Simulation summary

reaction 1/2 [CoCl2]2(g) + 1/2 Si2H6(g) → Co(s) + SiCl2(g) + 3/2 H2(g) by rev-vdW-DF2 (remark: this method missed its lab check, putting depositions too far uphill) → ΔE<sub>elec</sub> of reaction -0.97 eV, reaction free energy at 200 °C with each gas at 1 bar -1.82 eV, reaction free energy at 300 °C with each gas at 1 bar -1.97 eV, reaction free energy at 400 °C with each gas at 1 bar -2.13 eV
gaseous AlCl2(dmae), name: dichloro(2-dimethylaminoethoxo)aluminium by binary-encounter-Bethe (BEB) theory on G0W0 levels//ωB97X-D3(BJ) (remark: not checked against measurements) → total electron impact ionisation cross-section at 12 eV 0.482 Å², total electron impact ionisation cross-section at 15 eV 2.94 Å², total electron impact ionisation cross-section at 20 eV 8.22 Å², total electron impact ionisation cross-section at 30 eV 16.1 Å², total electron impact ionisation cross-section at 50 eV 22.6 Å², total electron impact ionisation cross-section at 70 eV 24.0 Å²
monoclinic HfO2 in P21/c, In on Hf's site next to Ti on Hf's site, charge 0, spin 1/2, about C1 symmetry, nucleus: In with 7 O at 2.10 to 2.40 Å, part of the defect, 2.34 Å from the atom with the most spin by DD-PBE0 on HSE06 geometries (remark: a lower, rearranged state exists; the isotropic part lacks core polarization) → ¹¹⁵In isotropic hyperfine constant -36.5 MHz, anisotropic ¹¹⁵In hyperfine interaction constant b (A∥ = a + 2b) -0.93 MHz
amorphous Ga-Zn-O with Ga:Zn = 1:5, 60 Zn atoms, pristine, quenched model 6 by HSE06 on r²SCAN geometries (remark: such values missed their lab check; a learned potential made the glass) → mean absolute C_Q(⁶⁷Zn) (all sites) 21.7 MHz, mean zinc-67 quadrupolar coupling magnitude C_Q for the 55 atoms with 4 oxygen nearest neighbours 21.9 MHz, mean zinc-67 quadrupolar coupling magnitude C_Q for the 5 atoms with 5 oxygen nearest neighbours 19.1 MHz
aqueous-phase [MgBr(H<sub>2</sub>O)<sub>5</sub>]+, geometry: octahedral, multiplicity: 1 by ωB97M-V/SMD//B3LYP-D4 with no outer waters → WBI(Mg–Br) 0.17, WBI_min(Mg–OH2) 0.08, maximum Mg–OH₂ Wiberg bond index 0.09
m-O<sub>2</sub>Zr, Mo<sub>Zr</sub> center, charge -1, spin 3/2, about C1 symmetry, nucleus: Mo with 6 O at 2.03 to 2.25 Å, part of the defect and with the most spin by HSE06 (remark: transition-metal guests' couplings missed their lab check; the orbital term is left out, and may be large) → isotropic ⁹⁵Mo hyperfine coupling a 93.2 MHz, anisotropic ⁹⁵Mo hyperfine constant b (A∥ = a + 2b) -2.07 MHz
wurtzite GaN in P6<sub>3</sub>mc, No. 186, H<sub>i</sub>–Fe<sub>Ga</sub>, total magnetic moment 5 μB for q = +1 and 4 μB for q = 0, metastable configuration at q = +1 by HISS → mass-weighted displacement ΔQ between charge states +1 and 0 4.25 amu^½ Å, max. atomic displacement, +1/0 1.04 Å
initially bare InP(110), after adsorbing 4.1 I per nm², reaction HI(g) → I(surface) + 1/2 H2(g), 1.47 nm² cell by r²SCAN+rVV10 (remark: this method missed its lab check on metals; a rebuilt layer, which a real surface needn't reach) → average reaction energy from zero to this coverage -1.45 eV
amorphous In-Zn-O with In:Zn = 1:2, O atom (bonded to 2 In and 2 Zn; 2.87 Å from the defect) at an O vacancy (charge +2; the missing O was bonded to 2 In and 2 Zn; nearest metals Zn at 2.2 Å, In at 2.5 Å, In at 2.6 Å, Zn at 2.7 Å and Zn at 3.1 Å) by LAK on r²SCAN geometries (remark: such values missed their lab check; a learned potential made the glass) → C_Q(¹⁷O) 4.93 MHz
H-saturated 4H-SiC(0001) surface, one H per top Si, reaction Si-H* + AlMe3 → Si-AlMe2* + CH4 (ligand exchange on a hydrogen-ended surface), cell area 0.98 nm² by HSE06-D3(BJ)//r²SCAN+rVV10 with a CCSD(T) cluster correction (remark: not checked against measurements; on the hexagonally stacked one of this polytype's two terraces) → E(pre-reaction complex) − E(surface) − E(gas-phase reactant) -0.48 eV, final-state energy with the by-product desorbed, referenced to the isolated reactants -0.40 eV, energy change on going from infinitely separated reactants to surface-bound products, before any desorb -0.56 eV, ΔE<sub>des</sub> (gaseous product) 0.16 eV
Ir(111), with a quarter layer of O in fcc hollows (2×2), band of the bend of OH bonded to two Ir (mixed with the bend of CH bonded to two C and Ru; the lower in wavenumber of 2 such; one mode per cell) at the reacting site after the step RuCp2 → C10H9Ru* + H* (RuCp2 dissociates at a C-H bond of a ring), 1.0 nm² surface cell by r²SCAN+rVV10 (remark: not checked against measurements; the product may have lower forms) → surface-normal component of the infrared intensity per cell 1.9 km/mol
amorphous In-Ga oxide (In:Ga = 1:2), Ga atom (neighbours O at 1.85, 1.87, 1.87 and 1.90 Å; nearest metal Ga at 3.09 Å; 2.34 Å from the defect) at an O vacancy (charge +2; the missing O was bonded to 1 In and 2 Ga; nearest metals Ga at 2.0 Å, Ga at 2.3 Å, In at 2.5 Å, Ga at 2.9 Å and Ga at 3.1 Å) by LAK on r²SCAN geometries (remark: such values missed their lab check; a learned potential made the glass) → ⁷¹Ga C_Q 34.4 MHz, asymmetry parameter η of the electric field gradient tensor 0.12
otherwise clean GaP(110) surface, reaction C2H5* + H* → C2H6(g) (recombinative desorption) at two top atoms that face each other across a trough (Ga-C2H5 and P-H), cell area 1.25 nm² by rev-vdW-DF2//r²SCAN+rVV10 (remark: not checked against measurements) → reaction energy to the separated products -0.28 eV, reaction energy to the adsorbed products, before desorption -0.52 eV, ΔE<sub>des</sub> (gaseous product) 0.24 eV
wurtzite AlN, Va<sub>N</sub>–Si<sub>Al</sub>, charge -1, spin 1/2, about Cs symmetry, nucleus: Al with 4 N at 1.86 to 1.90 Å, 5.24 Å from the atom with the most spin, mean of 2 alike by HSE06 (remark: the isotropic part lacks core polarization) → a<sub>iso</sub>(²⁷Al) 28.3 MHz, b(²⁷Al) = (A<sub>∥</sub> − A<sub>iso</sub>)/2 1.71 MHz
isolated Cu adatom at the A-type step (square microfacet) of Ti(0001) by PBEsol → total-energy difference, adatom at the base of the step minus adatom on the terrace -0.466 eV
gas-phase reaction Al(N(CH<sub>3</sub>)<sub>2</sub>)3 + CH<sub>3</sub> → Al(CH<sub>3</sub>NCH<sub>2</sub>)(N(CH<sub>3</sub>)<sub>2</sub>)2 + CH<sub>4</sub> by PBE0-D3(BJ)//ωB97X-D3(BJ) → heat of reaction ΔH at 298 K -62.1 kJ/mol
F_i in a-Ga-Zn-O (Ga:Zn = 1:1), site where it relaxes to a fluoride ion in the -1 charge state, d(F–Zn) = 2.01, 2.03, 2.43 Å, E<sub>F</sub> = E<sub>C</sub>, μ_F = ½E(F<sub>2</sub>) by DD-PBE0 (remark: a learned potential made the glass; not checked against measurements; one site in one model; includes a lasting rearrangement of the glass) → formation energy of the defect in the -1 charge state -4.85 eV
H<sub>2</sub>O* → OH* + H* on acac-precovered Mo(110) (2.3 acac/nm²), 1.75 nm² cell, acac: acetylacetonate by RPBE//rev-vdW-DF2 (remark: the layer rearranges into a lower form than its reference; the layer has a lower arrangement that the search missed; the barrier may be too high, as the path starts above the reactants' lowest state) → activation energy of the reverse reaction from the separately adsorbed products 1.67 eV
elementary step O<sub>2</sub>_ads → 2 O_ads at the Al-terminated NiAl(100) surface by harmonic transition-state theory on optB88-vdW//rev-vdW-DF2 (remark: the same calculation in rev-vdW-DF2 missed its lab check on barriers; the path may rise further; it probably has a faster way to split; only an estimate, as no saddle converged) → log₁₀ of the forward rate constant k<sub>f</sub> (s⁻¹) at 200 °C 12.2, log₁₀ of the forward rate constant k<sub>f</sub> (s⁻¹) at 300 °C 12.2, log₁₀ of the forward rate constant k<sub>f</sub> (s⁻¹) at 400 °C 12.2, log10 of the reverse rate constant in s⁻¹ at 300 °C, per site at unit coverages -28.5, log10 of the reactive sticking probability at 300 °C 0.0
GaP (F-43m) at a substitutional Tl doping level of 7.7×10²⁰ cm⁻³ (Ga-site dopant fraction x = 3.12%), periodic dopants in charge state q = 0, undoped lattice parameters from r2SCAN, w/o SOC by TASK on r²SCAN geometries (remark: not checked against measurements) → doping-induced valence band edge shift (aligned at the host cores) 0.043 eV, spectral weight P<sub>Km</sub>(k) of the valence band edge state 98 %, atom-projected weight of Tl at the valence band edge E<sub>V</sub> 1.6 %, change in CBM energy due to doping, with the host atom cores as reference -0.019 eV, Bloch spectral weight of the CB edge 90 %, Tl share of the CB edge 7.1 %
α-cristobalite SiO2(101) with 4.9 single silanols per nm², etch step (*CH2)2(*O)SiF + CH3F(g) → (*CH2)2SiF2 + *OCH3 (CH3F breaking the Si-O back bond; CH2 in place of two of the site's O neighbours), 1.63 nm² cell by r²SCAN+rVV10 → interatomic distance between the newly bonded Si and F atoms in the product 1.60 Å, interatomic distance between the newly bonded O and C atoms in the product 1.43 Å
HfZrO4 in Pc, Mg on Hf's site next to Y on Hf's site, polar orthorhombic phase, Hf and Zr in alternate (001) planes, charge 0, spin 1/2, about C1 symmetry, nucleus: Zr with 7 O at 2.05 to 2.27 Å, 2.09 Å from the atom with the most spin by r²SCAN on HSE06 geometries (remark: a lower, rearranged state exists; the isotropic part is numerically unsure by about 3 MHz; the isotropic part lacks core polarization; in a test radical the isotropic part was over 25% off the all-electron value) → ⁹¹Zr isotropic hyperfine coupling constant 12.2 MHz
the reaction H2* + Cl* → HCl* + H* on Al/Cu-terminated η2-CuAl(001) (axes b < c < a) by harmonic transition-state theory on r²SCAN+rVV10//rev-vdW-DF2 (remark: the same calculation in rev-vdW-DF2 missed its lab check on barriers) → common logarithm of the rate constant of the forward reaction in s⁻¹ per site, at 200 °C and unit coverages -8.0, common logarithm of the rate constant of the forward reaction in s⁻¹ per site, at 300 °C and unit coverages -4.7, common logarithm of the rate constant of the forward reaction in s⁻¹ per site, at 400 °C and unit coverages -2.4, log10 of the reverse rate constant in s⁻¹ at 300 °C, per site at unit coverages 9.0
MgO(100) surface without adsorbates, reaction NH3 → NH2* + H* (dissociative adsorption), 1.41 nm² supercell by r²SCAN+rVV10 (remark: the saddle covers only part of the step; the saddle may be that of another motion) → q<sub>B</sub>(reacting Mg, TS) 1.75 e, q<sub>B</sub>(reacting O, TS) -1.72 e, q<sub>B</sub>(reacting N, TS) -1.16 e, q<sub>B</sub>(reacting H, TS) 0.38 e
gaseous BeCl, name: beryllium monochloride by binary-encounter-Bethe (BEB) theory on G0W0 levels//ωB97X-D3(BJ) (remark: not checked against measurements) → total electron impact ionisation cross-section at 10 eV 0.152 Å², total electron impact ionisation cross-section at 12 eV 0.413 Å², total electron impact ionisation cross-section at 15 eV 1.24 Å², total electron impact ionisation cross-section at 20 eV 2.70 Å², total electron impact ionisation cross-section at 30 eV 4.38 Å², total electron impact ionisation cross-section at 50 eV 5.48 Å²
gaseous Sn(NHMe)4, name: tetrakis(methylamido)tin by G0W0@ωB97X-D3(BJ)//ωB97X-D3(BJ) (remark: not checked against measurements) → electron binding energy of occupied level 14, numbered downward from the highest with degenerate levels taken together 16.3 eV, electron binding energy of occupied level 15, numbered downward from the highest with degenerate levels taken together 17.2 eV, electron binding energy of occupied level 16, numbered downward from the highest with degenerate levels taken together 21.2 eV, electron binding energy of occupied level 17, numbered downward from the highest with degenerate levels taken together 21.6 eV, electron binding energy of occupied level 18, numbered downward from the highest with degenerate levels taken together 26.6 eV
a-InGaZnO (In:Ga:Zn = 2:1:1), O atom (neighbours In at 2.07 Å (which has 5 O), In at 2.23 Å (6 O), In at 2.27 Å (6 O), In at 2.39 Å (5 O); 2.26 Å from the defect) at an O vacancy (charge +2; the missing O was bonded to 3 In and 1 Ga; nearest metals In at 2.2 Å, In at 2.3 Å, Ga at 2.4 Å, In at 2.5 Å and In at 3.3 Å), broadening width 1 eV, energies corrected to reproduce the experimental peak in ZnO by r²SCAN with half a core hole (remark: such values missed their lab check; a learned potential made the glass) → E<sub>onset</sub> (O K-edge, σ = 0.25 Mb) 531.02 eV, absorption-weighted mean photon energy ⟨E⟩ at the O K edge from 528 to 548 eV 538.17 eV, O K-edge NEXAFS peak position (1st of 2) 532.9 eV, photon energy of O K-edge absorption peak 2 of 2 541.3 eV
tetragonal rutile O<sub>2</sub>Sn, Zn<sub>Sn</sub>–Sb<sub>Sn</sub>, charge 0, spin 1/2, about Cs symmetry, nucleus: Sn with 6 O at 1.99 to 2.16 Å, 2.16 Å from the atom with the most spin by PBEsol on HSE06 geometries → Voronoi spin population of the atom -0.006 electrons
Ge-I, C<sub>Ge</sub>–Bi<sub>Ge</sub>, at the measured lattice, charge 0, spin 1/2, about C3v symmetry, nucleus: Ge with 4 Ge at 2.45 Å, 10.5 Å from the atom with the most spin, mean of 3 alike by HSE06 (remark: the isotropic part lacks core polarization) → ⁷³Ge principal hyperfine coupling constant of smallest magnitude -6.21 MHz, intermediate-magnitude principal value of the ⁷³Ge hyperfine tensor -6.28 MHz, largest-magnitude principal value of the ⁷³Ge hyperfine tensor -7.03 MHz
hydroxylated w-ZnO(0001) with a bridging OH coverage of 5.6 nm⁻², Si atom (in SiH3; bonded to 3 H, and to O of the surface) of the adsorbed product of the step O-H* + SiH3(NiPr2) → O-SiH3* + HNiPr2, surface coverage 0.92 nm⁻² by r²SCAN+rVV10 (remark: the slab has an unscreened polarization field; the product may have lower forms) → minimum Si–H bond length 1.49 Å, largest bonded Si–H distance 1.50 Å, Si–O(surf) bond length 1.62 Å, z coordinate relative to the highest non-hydrogen atom of the slab without adsorbate 1.7 Å
thermal ALD of Ti5Si3 on Si/Ti-terminated Ti5Si3(0001) from Ti(N(CH3)2)2Cl2, then SiH4, then H2, doses: 10 Pa for 2 s then 100 Pa for 10 s then 100 Pa for 10 s, with 5 s purges by a mean-field microkinetic model on RPBE//rev-vdW-DF2 (worse than guessing on published processes) (remark: this model missed its lab check; growth from the precursor alone may be false; the model has no sink for the precursor's carbon, so any that stays limits growth; no sign that the precursor is stable) → upper temperature limit of the ALD window (scanned from 50 to 400 °C) 200 °C
gaseous RuBr(CO)2, name: bromodicarbonylruthenium by G0W0@ωB97X-D3(BJ)//ωB97X-D3(BJ) (remark: not checked against measurements) → electron binding energy of occupied level 1, numbered downward from the highest with degenerate levels taken together 9.3 eV, electron binding energy of occupied level 2, numbered downward from the highest with degenerate levels taken together 9.7 eV, electron binding energy of occupied level 3, numbered downward from the highest with degenerate levels taken together 10.2 eV, electron binding energy of occupied level 4, numbered downward from the highest with degenerate levels taken together 10.2 eV, electron binding energy of occupied level 5, numbered downward from the highest with degenerate levels taken together 10.6 eV, electron binding energy of occupied level 6, numbered downward from the highest with degenerate levels taken together 10.7 eV